{"formula": "Pd_n cluster (n = 5) on silylated α-cristobalite SiO₂(101) (OSiMe3 coverage 2.4 nm⁻², OH coverage 2.4 nm⁻²)", "case": "lowest form found, unreacted with the surface", "xc": "r2SCAN+rVV10", "remark": "this method missed its lab check; an atom lies within the surface", "binding energy per atom against free atoms (positive if bound) [eV]": 2.54}
{"formula": "cluster of 3 Nb atoms on Al(111)", "case": "lowest form found, unreacted with the surface", "xc": "PBEsol", "remark": "the same calculation in r2SCAN+rVV10 missed its lab check; the program warned about an electronic state", "binding energy per atom against free atoms (positive if bound) [eV]": 6.05}
{"formula": "cluster of 2 Nb atoms on graphene", "case": "lowest form found, unreacted with the surface", "xc": "rev-vdW-DF2", "remark": "the same calculation in r2SCAN+rVV10 missed its lab check; the program warned about an electronic state", "binding energy per atom against free atoms (positive if bound) [eV]": 3.26}
{"formula": "a 3-atom Nb cluster on bare β-Si3N4(0001)", "case": "lowest form found, unreacted with the surface", "xc": "rev-vdW-DF2", "remark": "the same calculation in r2SCAN+rVV10 missed its lab check; a much lower form may have been missed; the program warned about an electronic state; the surface is metastable, as it has a lower form", "binding energy per atom against free atoms (positive if bound) [eV]": 7.05}
{"formula": "Ni_4/Si(100)-p(2×2), clean, asymmetric dimers", "case": "lowest form found, unreacted with the surface", "xc": "rev-vdW-DF2", "remark": "the same calculation in r2SCAN+rVV10 missed its lab check; an atom lies within the surface; the lowest form lies wholly beneath the top layer; rests on an intact structure that is metastable against reacting with the surface; the program warned about an electronic state; the flat form may be barely stable, or a saddle; the flat form isn't level", "binding energy per atom against free atoms (positive if bound) [eV]": 4.87}
{"formula": "cluster of 2 Bi atoms on a single layer of 1T-SnS₂", "case": "lowest form found, unreacted with the surface", "xc": "rev-vdW-DF2", "remark": "the same calculation in r2SCAN+rVV10 missed its lab check", "binding energy per atom against free atoms (positive if bound) [eV]": 1.89}
{"formula": "Fe4 on S-deficient monolayer MoS₂ (freestanding, one S vacancy per 16 top S sites)", "case": "lowest form found, unreacted with the surface", "xc": "r2SCAN+rVV10 in VASP", "remark": "this method missed its lab check; rests on an intact structure that is metastable against reacting with the surface", "binding energy per atom against free atoms (positive if bound) [eV]": 3.43}
{"formula": "a 2-atom Sn cluster on 4H-SiC(0001), with one H on each top Si atom", "case": "lowest form found, unreacted with the surface", "xc": "rev-vdW-DF2", "remark": "the same calculation in r2SCAN+rVV10 missed its lab check; the program warned about an electronic state", "binding energy per atom against free atoms (positive if bound) [eV]": 1.48}
{"formula": "Ni_2 on hydroxylated m-HfO₂(1̄11) (2.3 terminal and 2.3 bridging OH groups per nm²)", "case": "lowest form found, unreacted with the surface", "xc": "rev-vdW-DF2", "remark": "the same calculation in r2SCAN+rVV10 missed its lab check; the program warned about an electronic state; a cluster changed between flat and heaped in this method; the heaped form may be barely stable, or a saddle", "binding energy per atom against free atoms (positive if bound) [eV]": 2.74}
{"formula": "Nb_5/Ge(100)-p(2×2), clean, asymmetric dimers", "case": "lowest form found, unreacted with the surface", "xc": "rev-vdW-DF2", "remark": "the same calculation in r2SCAN+rVV10 missed its lab check; an atom lies within the surface; rests on an intact structure that is metastable against reacting with the surface; the program warned about an electronic state", "binding energy per atom against free atoms (positive if bound) [eV]": 6.40}